Calculated properties

LAK with a full core hole on r2SCAN geometries gives an O atom (neighbours In at 2.13 Å (which has 5 O), Ga at 2.17 Å (5 O), In at 2.21 Å (5 O), In at 2.25 Å (6 O); 2.35 Å from the defect) at an O vacancy (charge +2; the missing O was bonded to 3 In and 1 Zn; nearest metals In at 2.2 Å, In at 2.4 Å, Zn at 2.5 Å, In at 2.5 Å and Zn at 3.1 Å) in amorphous-phase InGaZnO4 (1 eV broadening, energies calibrated against the measured ZnO peak) (remark: such values missed their lab check; a learned potential made the glass) an O K-edge XANES onset energy at σ = 0.25 Mb of 531.26 eV, an E_centroid (O K-edge XAS, 528–548 eV) of 538.12 eV, an energy of the 1st of 2 peaks in the oxygen K-edge X-ray absorption spectrum of 532.3 eV and an O K-edge absorption peak energy (2nd of 2 peaks) of 538.9 eV.